DFT results

Sn5GeSi2 in I-42m by GGA-PBEsol -> ρ_calc 5.138 g/cm³, average nearest-neighbor distance 2.646 Å, lattice parameter a 6.156 Å, unit-cell parameter c 12.32 Å, Ge–neighbour distance averaged over the 4 closest atoms 2.635 Å, Sn–neighbour distance averaged over the 4 closest atoms 2.693 Å
Al2In2ScYN6 in C2 by GGA-PBE -> ρ_calc 5.952 g/cm³, average nearest-neighbor distance 2.150 Å, lattice parameter a 5.612 Å, b 9.529 Å, unit-cell parameter c 5.602 Å, β (conventional cell) 110.9 deg